DFT results

osmium ruthenium iron phosphide OsRuFe2P8 (C2/m) by DFT (LDA) → calculated E_gap 0.27 eV
sodium cadmium chloride Na2CdCl4 (Cmmm) by GW (G0W0 from HSE06) → calculated E_gap 6.94 eV